Formula  Symmetry  Case  Functional  Remark  Result
freestanding (011)-oriented HfO2 thin film 8 cation layers thick, cut from the ferroelectric orthorhombic Pca2_1 phase  -  37 Å² surface cell with 1 N on the positive face and 1 F on the negative, each in place of one O, polar along [001]  LDA on r2SCAN+rVV10 geometries  not checked against measurements  E_surf (mean of both faces, relative to the crystal and free HF and NH3 and H2O at 0 K) 1.97 J/m^2; energy relative to the bulk monoclinic (P21/c) phase and free HF and NH3 and H2O at 0 K 618.1 meV per cation; ΔE_bulk of the parent phase relative to the m-phase (P21/c) 48.6 meV per cation; vacuum level (VL) offset of the +P face with respect to the −P face -0.19 eV
non-crystalline In–Ga–Zn oxide with [In]:[Ga]:[Zn] = 1:1:2  -  Zn atom (neighbours O at 1.92, 1.94, 2.11, 2.14 and 2.26 Å; nearest metal Zn at 2.77 Å; 3.85 Å from the defect) at interstitial H (charge 0; as H on metal; nearest metals Zn at 1.7 Å, Zn at 1.7 Å, Ga at 2.7 Å, Zn at 3.1 Å and In at 3.2 Å)  LAK on r2SCAN geometries  a learned potential made the glass; the structure isn't a minimum in HSE06; the isotropic part lacks core polarization; this form is never the stable one in HSE06  A_iso(⁶⁷Zn) -7.7 MHz; principal ⁶⁷Zn hyperfine coupling constant of smallest magnitude -5.4 MHz; intermediate-magnitude ⁶⁷Zn A-tensor principal component -7.8 MHz; largest-magnitude principal value of the ⁶⁷Zn hyperfine tensor -9.8 MHz
C  Fd-3m  O on C's site next to O on C's site, charge +2  r²SCAN  such values missed their lab check  initial-state chemical shift of the C 1s binding energy with respect to the defect-free host, averaged over 6 atoms located 2.0 Å from the center of the defect 3.43 eV; initial-state chemical shift of the C 1s binding energy with respect to the defect-free host, averaged over 4 atoms located 2.6 Å from the center of the defect 1.81 eV; initial-state chemical shift of the C 1s binding energy with respect to the defect-free host, averaged over 6 atoms located 3.2 Å from the center of the defect 1.41 eV
WSi2  I4/mmm, No. 139  B bound to the W vacancy, B with 4 Si and 3 W neighbors, incl. vacancy formation, μ_B from B2H6 with H2 released, μ_W from pure W  PBEsol on rescaled r2SCAN geometries  not checked against measurements; vacancy energies converge slowly with the cell's size in this crystal  solution energy E_sol excluding zero-point energy 5.15 eV; impurity solution energy after r2SCAN zero-point correction 4.84 eV
S at the coincidence interface of Rh(111) with bcc Ta(110)  -  areal solute density 1/0.75 nm⁻², commensurate 6:5 surface cells, θ = 19.5°, ε(Ta) = -0.4%, -2.4%  PBEsol  not checked against measurements; an idealized interface, with no sites tried inside the Ta  E_seg,min (from a bulk Rh substitutional site, negative if bound) -1.07 eV
Ga3≡N• dangling bond near the SiO2/GaN(1-100) interface  -  0.9 Å into the GaN from interface 2  HSE06  one site in one model; this method failed its lab check on Si and SiC  defect level above the GaN VBM for a change of charge from 0 to -1 with atoms frozen in the initial-state geometry 2.27 eV; lattice relaxation energy following the vertical 0 → -1 transition 0.80 eV; defect level above the GaN VBM for a change of charge from -1 to 0 with atoms frozen in the initial-state geometry 0.70 eV; lattice relaxation energy following the vertical -1 → 0 transition 0.76 eV; 1D configuration coordinate offset ΔQ, charge states 0/-1 2.1 amu^½ Å
initially bare β-Si3N4(10-10), after adsorbing 3.0 HF per nm²  -  reaction HF(g) → HF(surface, split or whole), 1.32 nm² cell  RPBE//r2SCAN+rVV10  not checked against measurements; a rebuilt layer, which a real surface needn't reach  mean energy of reaction for building up this coverage from zero -4.19 eV; average reaction energy from 2.3 per nm² to this coverage -3.91 eV
gaseous TaCl3  -  name: tantalum trichloride  binary-encounter-Bethe (BEB) theory on Hartree-Fock orbitals with an ωB97M-V threshold  not checked against measurements; Hartree-Fock's electronic state may differ from DFT's; a ground state's spin is unsure; spin-contaminated  maximum total ionisation cross section by electron impact 13.6 Å²; electron energy at the ionization cross section maximum 70 eV
the gas-phase dissociative ionization e⁻ + GaMe2(CH2Ph) → GaMe2 + CH2Ph⁺ + 2 e⁻  -  -  ωB97M-V//ωB97X-D3(BJ)  not checked against measurements  thermochemical onset at 0 K 9.90 eV
clean wurtzite ZnO(10-10) surface  -  reaction Zn* + 2 CH3COOH(g) → Zn vacancy holding 2 H + Zn(CH3COO)2(g) at a top Zn atom (originally bonded to 3 O), 1.34 nm² supercell  r2SCAN+rVV10  this method missed its lab check on which materials etch  overall ΔE per removed atom -0.36 eV
TaC  Fm-3m, No. 225  Ag dissolved, chemical-potential range limited by precipitation of the pure elements or by vacancies forming spontaneously, without other compounds as competing phases  optB86b-vdW on r2SCAN geometries  the same calculation in r2SCAN missed its lab check  Ta-rich equilibrium activation enthalpy of diffusion via V_Ta, with its most stable site as the zero of energy 7.69 eV; equilibrium activation energy Q for diffusion via C vacancies in the Ta-rich limit, measured from its lowest-energy site 3.48 eV; equilibrium activation energy Q for diffusion via Ta vacancies in the C-rich limit, measured from its lowest-energy site 7.09 eV; C-rich equilibrium activation enthalpy of diffusion via V_C, with its most stable site as the zero of energy 5.27 eV
4H-SiC  P6_3mc, No. 186  Sc at the Si position (Sc_{Si}), 1×10²⁰ cm⁻³ defects of charge -1 on quasi-cubic Si sites of the 4H lattice, mean over crystal directions, ignoring scattering by free carriers  PBEsol (partly with r2SCAN force constants) + T-matrix and Boltzmann transport  the same calculation in r2SCAN missed its lab check on dopants that give free carriers; the defect's scattering is probably a little low; from a small supercell, whose images affect the defect strongly  lattice thermal conductivity (T = 300 K, boundary mean free path Λ_b = 20 nm) 25.3 W/m·K; lattice thermal conductivity (T = 300 K, boundary mean free path Λ_b = 100 nm) 54.6 W/m·K; lattice thermal conductivity (T = 300 K, boundary mean free path Λ_b = 1000 nm) 99.1 W/m·K
α-Al2O3  -  N at the O position (N_{O})  HSE06  not checked against measurements  emission linewidth at 300 K for electron capture by the 0 charge state 0.89 eV
gaseous IrO2Cl  -  name: chlorodioxoiridium  r2SCAN-D4//ωB97X-D3(BJ)  -  triplet energy relative to the singlet (without ZPE) 0.40 eV
H/Si(001)-(2×1)  -  reaction SiH4(g) + H* → SiH3* + H2(g) (exchange with a surface group; the molecule's Si atom gives one of its own H atoms to the leaving group, and takes the surface's) at a surface Si atom, 2.36 nm² supercell  HSE06-D3(BJ)//r2SCAN+rVV10  not checked against measurements  adsorption energy before reaction, E(adsorbed) − E(separated) -0.30 eV; E(separated products) − E(separated reactants) -0.28 eV; pre-desorption reaction energy, from separated reactants to adsorbed products -0.32 eV; desorption energy E_des (gaseous product) 0.05 eV
rutile TiO2  P4_2/mnm, No. 136  W at the Ti position (W_{Ti}), charge +1, spin 1/2, about D2h symmetry, nucleus: O with 3 Ti at 1.94 to 1.97 Å, 4.62 Å from the atom with the most spin, mean of 4 alike  PBEsol on HSE06 geometries  -  isotropic ¹⁷O HFCC 0.65 MHz; uniaxial hyperfine constant b of the oxygen-17 nucleus (A∥ = a + 2b) -0.45 MHz; local spin population from Voronoi analysis 0.002 electrons
Si0.5Ge0.5(001)/SiO2 heterostructure with the Si0.5Ge0.5 epitaxially strained to Si  -  Si dangling bond (backed by one Ge, one O and one Si) (charge +1; 1.0 Å into the Si0.5Ge0.5 from the interface; nearest its centre are Si at 0.0 Å, O at 1.6 Å and Si at 2.3 Å) in a stack  PBEsol on HSE06 geometries  atoms' shifts narrowly missed their lab check; one small model of the interface; the alloy is an ordered stand-in  initial-state shift in the 2p binding energy of one silicon atom caused by the defect centered 3.5 Å away 0.38 eV; initial-state shift in the 2p binding energy of one germanium atom caused by the defect centered 3.6 Å away 0.43 eV; initial-state shift in the 1s binding energy of one oxygen atom caused by the defect centered 3.8 Å away 0.47 eV; initial-state shift in the 2p binding energy of one germanium atom caused by the defect centered 3.8 Å away 0.30 eV; defect-induced chemical shift of the silicon 2p binding energy (initial state, one atom, lower-valued of 2 environments at 3.8 Å from the defect centre) 0.34 eV; initial-state Si 2p core-level shift (CLS) in binding energy due to the defect for a single atom at 3.8 Å from its centre (higher in value of 2 inequivalent sites there) 0.40 eV
low-density a-InGaZnO4 (ρ = 5.24 g/cm³)  -  In atom (neighbours O at 2.10, 2.14, 2.16, 2.18 and 2.18 Å; nearest metal Ga at 3.36 Å; 3.1 Å from the defect) at interstitial H (charge 0; as H on metal; nearest metals In at 2.3 Å, Ga at 3.1 Å, In at 3.1 Å, Zn at 3.2 Å and In at 3.2 Å)  LAK on r2SCAN geometries  a learned potential made the glass; the isotropic part lacks core polarization; this form is never the stable one in HSE06  Fermi contact term for ¹¹⁵In -51.6 MHz; smallest-magnitude eigenvalue of the In-115 hyperfine matrix -50.1 MHz; ¹¹⁵In hyperfine coupling tensor principal component (intermediate in magnitude) -52.1 MHz; ¹¹⁵In hyperfine coupling tensor principal component (largest in magnitude) -52.6 MHz
TaCp(CO)4 adsorbed on Al-terminated Al3Ta(110)  -  -  optB88-vdW//rev-vdW-DF2  the same calculation in rev-vdW-DF2 missed its lab check on binding energies  Gibbs adsorption energy within the harmonic approximation at 200 °C and 10 Pa 0.53 eV; Gibbs adsorption energy within the harmonic approximation at 300 °C and 10 Pa 0.83 eV; Gibbs adsorption energy within the harmonic approximation at 400 °C and 10 Pa 1.13 eV
PtSi growth on Si-terminated PtSi(011) (unit cell with b < a < c) by thermal ALD with PtCl2(CO)2, SiHCl3 and H2 dosed in that order  -  doses: 10 Pa for 2 s then 100 Pa for 10 s then 100 Pa for 10 s, with 5 s purges  a mean-field microkinetic model on rev-vdW-DF2 (worse than guessing on published processes)  this model missed its lab check; growth from the precursor alone may be false; the model has no sink for the precursor's carbon, so any that stays limits growth; some by-products' volatility is assumed; saturation is unsure, as dense layers rebuild the surface; self-limited growth, off the film's composition  net GPC (Pt, 300 °C) 0.81 atoms/nm²; net GPC (Si, 300 °C) 0.42 atoms/nm²; net GPC (Pt, 400 °C) 1.7 atoms/nm²; net GPC (Si, 400 °C) 0.85 atoms/nm²
methylated amorphous SiO2 (a model of SiOCH), with 2.8 Si-CH3 and 1.4 OH per nm²  -  reaction O-[C3H9Si]* + Ru(EtCp)2 → O-Ru(EtCp)* + [C3H9Si]EtCp (Ru(EtCp)2 = bis(ethylcyclopentadienyl)ruthenium) at a full inhibitor layer of hexamethyldisilazane (bound by SiMe3(NHSiMe3) + H* → SiC3H9* + SiC3H11N; 0.7 per nm²), 1.45 nm² cell, gas at 10 Pa  transition-state theory on r2SCAN+rVV10  not checked against measurements; from a constrained structure, not a true saddle; one patch of a glass that a learned potential made; the final products' energy is unknown; the slab may have a lower form; with estimated vibrations  log10(net TOF / s⁻¹) at 150 °C, without competing reactions -44.5; log10(net TOF / s⁻¹) at 250 °C, without competing reactions -36.2; log10(net TOF / s⁻¹) at 350 °C, without competing reactions -30.6
single K impurity in carbon-doped silicon oxide (SiCOH) with 25% CH2 bridging  -  E_F at midgap  r2SCAN+rVV10 on r2SCAN geometries  not checked against measurements; the glass is a bond-switching model  most stable charge state 1 e
Al(Me-amd)Cl2 adsorbed on Al/Co-terminated CoAl(110)  -  Me-amd: N,N'-dimethylacetamidinate  rev-vdW-DF2  this method missed its lab check  chemisorption or physisorption energy (negative if bound) -2.03 eV; ΔE_form, energy zero set by solid Al and CH4, NH3, HCl and H2 gases -1.08 eV
Ti(CH3)Cl adsorbate on Al3Ti(110), Al-terminated  -  -  r2SCAN+rVV10//rev-vdW-DF2  the same calculation in rev-vdW-DF2 missed its lab check  formation energy taking Ti(s), CH4(g), HCl(g) and H2(g) as the reference states -1.76 eV